DFT results

LDA gives trigonal ordered Sn0.5Ge0.5Se2 [P-3m1, #164] (remark: doubtful: it includes the strain energy of another functional's geometry) an enthalpy of formation of -0.23 eV/atom. PBE+D3(BJ) gives monoclinic Li2H2OS [Pm, #6] an enthalpy of formation of -1.15 eV/atom. LDA gives trigonal In2S2Se [P-3m1, #164] (remark: doubtful: it includes the strain energy of another functional's geometry) an enthalpy of formation of -0.33 eV/atom. GGA-PBEsol gives monoclinic Zn3Al2Ge3N8 [Pm, #6] (remark: doubtful) an enthalpy of formation of -0.37 eV/atom.